Computed values

compound, case, theory, remark, calculated average energy of the dopant-induced band in the gap above Ev [eV], calculated E_bottom(in-gap impurity band) − EV [eV], calculated in-gap impurity band maximum above the valence band edge [eV], in-gap impurity band filling [%], S character of the in-gap impurity band [%], fraction of the in-gap impurity band localized on the nearest neighbors of S [%]
bulk Si (Fd-3m) containing S_Si defects at a site fraction of 0.781% (3.9×10²⁰ cm⁻³), "neutral dopants in a periodic supercell, undoped r2SCAN lattice parameters, without SOC", LAK on r2SCAN geometries, not checked against measurements; its carriers are neither clearly free nor bound, 1.00, 0.70, 1.10, 96, 14, 36